First-principles data

| Compound | Space group | Method | Result |
|---|---|---|---|
| ZnInGaSe3Te | P1 | SevenNet-l3i5 (machine-learned potential) | volume 29 Å³ per atom |
| Sr3Mn2O8 | R-3m | r2SCAN+rVV10 | hole mass (harmonic mean over directions) 2.201 m_e; largest spin moment on one atom 1.537 μB |